| formula | symmetry | system | theory | lowest ω_opt(Γ) (< 0 if imaginary) [cm⁻¹] |
|---|---|---|---|---|
| MgFe2SiP | I4mm | - | r²SCAN | 186.1 |
| β-mercuric sulfide | - | +3% isotropic strain within the (001) plane | r²SCAN | 135.1 |